amorphous Al2O3 on SnO(001), Al atom (bonded to 4 O at 1.75 to 1.88 Å and 1 Sn at 2.97 Å; 0.8 Å into the amorphous Al2O3 from the interface) in a stack by HSE06 on HSE06+D3(BJ) geometries (remark: one small model of the interface) => intrinsic-atomic-orbital (IAO) charge of Al (ground state) 1.18 e
loss of one Cl atom from adsorbed MoCl$_{4}$ to the Mo(110) surface, leaving MoCl$_{3}$* and Cl*, at a NH precoverage of 10.7 per nm², surface cell area 1.12 nm² by r2SCAN+rVV10//rev-vdW-DF2 (remark: the same calculation in rev-vdW-DF2 missed its lab check on clean surfaces' barriers) => energy of the transition state relative to the gas-phase reactant -3.08 eV, energy of the transition state less that on the clean surface, both relative to the gas 2.65 eV
*AlH(CH$_{3}$)F → *Al(CH$_{3}$)F + *H on Al$_{3}$Ta(110) (Al-terminated) by r2SCAN+rVV10//rev-vdW-DF2 (remark: the same calculation in rev-vdW-DF2 missed its lab check; the top lies below the separated reactants or products) => activation barrier from the adsorbed reactant 0.69 eV, energy of the transition state relative to the gas-phase reactant -1.63 eV
clean CoSi$_{2}$(111) with the surface stacking sequence Si/Co/Si, Cl atom (bonded to Si and Co of the surface) of reacted ZrCl4 (split into Cl3Zr (on Co and Si) and Cl (on Co and Si)), coverage 0.91 × 10¹⁴ cm⁻² by RPBE ΔSCF on r2SCAN+rVV10 geometries (remark: its lab check passed, but had no case like this; other products may be lower) => core-level Cl 2p3/2 binding energy (from the Fermi level, calibrated to one measured line) 198.86 eV
[SeO$_{2}$(OH)$_{2}$] in aqueous solution, singlet tetrahedral complex by ωB97M-V/SMD//B3LYP-D4 with no outer waters => lowest Wiberg bond order from Se to oxo 1.17, highest Wiberg bond order from Se to oxo 1.18, lowest Wiberg bond order from Se to hydroxide 0.73, highest Wiberg bond order from Se to hydroxide 0.74
SiO$_{2}$(101) (α-cristobalite, single SiOH: 4.9 nm⁻²), C atom (in C10H10ClHf; bonded to H, 2 C and Hf; one of 10 alike) of the adsorbed product of the step O-H* + HfCp2Cl2 → O-Hf(C5H5)2Cl* + HCl, coverage 0.61 × 10¹⁴ cm⁻² by r2SCAN on r2SCAN+rVV10 geometries (remark: the product may have lower forms) => Bader charge of C (ground state) -0.22 e, Bader charge of C (with the core hole, counting its charge) -1.29 e, adsorbate's gain of Bader electrons with the core hole (which overstates the charge transfer) 0.10, range of the initial-state C 1s shifts over the like atoms (highest less lowest) 0.36 eV
(La + Mo)-doped rutile TiO$_{2}$ (8-f.u. cell, Ti sites substituted with 2 La and 1 Mo), most favorable arrangement found, P1 symmetry, no external stress by r2SCAN+rVV10 (remark: not checked against measurements; the rutile cell is partly reconstructed) => share of O in the valence band edge 0.96, share of Mo in the conduction band edge 0.57, share of O in the conduction band edge 0.22, share of Ti in the conduction band edge 0.20
amorphous In-Ga-O with In:Ga = 1:1, O atom (of a hydroxyl; neighbours In at 2.17 Å (which has 5 O), In at 2.34 Å (6 O), In at 2.59 Å (7 O); H at 0.980 Å; 0.98 Å from the defect) at interstitial H (charge +1; as a hydroxyl; nearest metals In at 2.7 Å, In at 2.7 Å, In at 2.9 Å, Ga at 2.9 Å and In at 3.0 Å), broadening width 1 eV, energies corrected to reproduce the experimental peak in ZnO by LAK with a full core hole on r2SCAN geometries (remark: not checked against measurements; a learned potential made the glass) => peak cross-section of the O K-edge absorption (1st of 2 peaks) 1.41 Mb, peak cross-section of the O K-edge absorption (2nd of 2 peaks) 1.10 Mb